DFT results

calcium manganese silicide Ca4MnSi3 (space group No. 140) by r²SCAN -> bulk modulus 48 GPa
dicopper selenide (space group No. 96) by r²SCAN -> bulk modulus 85 GPa
Nb2CBi2 (space group No. 164) by r²SCAN -> bulk modulus 38 GPa
strontium tungsten oxide SrW2O7 (space group No. 2) by r²SCAN -> bulk modulus 68 GPa
ScHfSn (space group P4/nmm) by r²SCAN -> bulk modulus 88 GPa
double perovskite Ba2MgMoO6 by r2SCAN+U -> bulk modulus 134 GPa
SrCaGaTaO6 (space group No. 7) by r²SCAN -> bulk modulus 181 GPa
half-Heusler yttrium platinum antimonide by r2SCAN+rVV10 -> bulk modulus 112 GPa